Simulation summary

Hf3STe3Se2 (P1, #1) by r2SCAN+D3(BJ) (remark: without LO-TO splitting) → top optical phonon 281 cm-1